DFT results

Compound  Symmetry  Method  Bulk modulus [GPa]
Cd$_4$BeS$_5$  I$\bar{4}$  r²SCAN  66